Within r2SCAN+rVV10, PdTiS2 in R3m is found to have an enthalpy of formation of -1.1 eV per atom.

PbHfSe3 in Pnma was studied in r2SCAN+rVV10, where its enthalpy of formation equals -1.2 eV per atom.

Within r2SCAN+rVV10, rhombohedral NiMnS2 in R-3m, No. 166 is found to have an enthalpy of formation of -0.8 eV per atom.

Within r2SCAN+rVV10, cubic AgHg4SbSe3 in P-43m, No. 215 is found to have an enthalpy of formation of 0.0 eV per atom.

monoclinic BaSrZrO4 in C2/m, No. 12 was studied in DFT-r2SCAN, where its enthalpy of formation equals -3.4 eV per atom.

monoclinic ordered Sn0.5Ge0.25Si0.25 in Cm, No. 8 was studied in DFT-r2SCAN, where its enthalpy of formation equals 0.1 eV per atom.

hexagonal GdWB4 in P6/mmm, No. 191 was studied in DFT-r2SCAN, where its enthalpy of formation equals -0.4 eV per atom.

orthorhombic CuPtSe2 in Pmmm, No. 47 was studied in r2SCAN+rVV10, where its enthalpy of formation equals -0.2 eV per atom.

triclinic CaMnO(SeO3) in P-1, No. 2 was studied in r2SCAN+U, where its enthalpy of formation equals -2.0 eV per atom.

triclinic GeMoO4 in P-1, No. 2 was studied in DFT-r2SCAN, where its enthalpy of formation equals -1.9 eV per atom.

TaCO4 in Immm was studied in r2SCAN+rVV10, where its enthalpy of formation equals -2.2 eV per atom.

Ti2W8Fe5 in P42/mnm was studied in DFT-PBEsol, where its enthalpy of formation equals -0.1 eV per atom.

triclinic In4As2Se3 in P1, No. 1 was studied in r2SCAN+rVV10, where its enthalpy of formation equals -0.5 eV per atom.

Within r2SCAN+rVV10, ZrC2O5 in P-1 is found to have an enthalpy of formation of -2.1 eV per atom.

Rb2CuVO4 in Cmc21 was studied in DFT-r2SCAN, where its enthalpy of formation equals -2.0 eV per atom.

Within r2SCAN+rVV10, trigonal PtHfTeSe6 in P3m1, No. 156 is found to have an enthalpy of formation of -0.6 eV per atom.